Calculated properties

According to ωB97M-V//ωB97X-D3(BJ), the gas-phase reaction Ge(SH)3⁻ → Ge(SH)2⁻ + SH (remark: not checked against measurements) has a ΔE_diss(0 K) of 3.26 eV.

According to r²SCAN+rVV10, t-phase HfO2 (P42/nmc) with 3.12% Be (cation-site basis) and 1.56% compensating O vacancies (O-site basis) (clamped to the polar phase's (001) plane at 0% biaxial strain, in its own lowest orientation, one quasi-random Hf31BeO63 cell) (remark: not checked against measurements; the tetragonal cell is distorted, and is tetragonal only on average) has a theoretical VBM–CBM gap (counting any defect levels) of 4.88 eV.

At the r²SCAN + T-matrix and Boltzmann transport level, the point defect C_B in cubic boron nitride (neutral, 1 unpaired electron, 1e20 defects/cm³) (remark: this method missed its lab check; leaves out scattering by the defect's spin or reorientation) shows a κ_lat(200 K) of 1160 W/(m K), a κ_lat(400 K) of 437 W/(m K) and a κ_lat(600 K) of 325 W/(m K).

According to DFT (PBEsol), the Mo monomer on a monolayer of Ir strained pseudomorphically to Rh(111) (remark: not checked against measurements; the added element's arrangement is assumed) has an adatom migration barrier for hopping in the most favorable direction of 0.535 eV.